compound & symmetry & system & method & result \\
\hline
CrSe & P4/nmm & - & HSE06 & calculated minimum vertical gap between the valence and conduction bands 1.64 eV \\
Be$_2$Sc$_2$CO$_3$ & P2$_1$ & - & HSE06 & calculated minimum vertical gap between the valence and conduction bands 0.99 eV \\
AgCd$_2$(PO$_4$)$_2$ & I4cm & - & HSE06 & calculated minimum vertical gap between the valence and conduction bands 2.10 eV \\
palmierite-type Ba$_3$Nb$_2$O$_8$ & R-3m & - & HSE06 & calculated minimum vertical gap between the valence and conduction bands 6.22 eV \\
CsMoO$_3$F & P-42$_1$m & - & HSE06 & calculated minimum vertical gap between the valence and conduction bands 2.91 eV \\
Au$_2$ZrOSe$_4$ & P2$_1$/m & - & r2SCAN+rVV10 & calculated minimum vertical gap between the valence and conduction bands 0.63 eV \\
Li5BO4 & Pmmn & - & HSE06 & calculated minimum vertical gap between the valence and conduction bands 7.31 eV \\
Cs$_2$Mg$_3$H$_8$ & C2/m & - & HSE06 & calculated minimum vertical gap between the valence and conduction bands 4.08 eV \\
KMn$_2$H$_5$ & Cmmm & - & HSE06 & calculated minimum vertical gap between the valence and conduction bands 1.57 eV \\
Na$_3$MoN$_3$ & C2/m & - & r2SCAN & calculated minimum vertical gap between the valence and conduction bands 1.60 eV \\
Ag$_6$O(SeO$_4$)$_2$ & Fm-3m & nonmagnetic calculation & HSE06 & calculated minimum vertical gap between the valence and conduction bands 1.31 eV; mass density 6.06 g/cm^3 \\
Sc$_3$AsO$_6$ & P-1 & - & r2SCAN+rVV10 & calculated minimum vertical gap between the valence and conduction bands 4.18 eV \\